Task: estimate the HSE06 on r2SCAN geometries result for an O atom (bonded to 1 In and 3 Ga; 2.63 Å from the defect) (the lower in coupling of 2 such) at interstitial H (charge +1; as a hydroxyl; nearest metals Ga at 2.3 Å, In at 2.6 Å, Ga at 2.6 Å, Zn at 2.7 Å and Ga at 2.9 Å) in amorphous InGaZnO4 (remark: such values missed their lab check; a learned potential made the glass; the sign means little, as η is near 1).
Answer: C_Q(¹⁷O) -3.10 MHz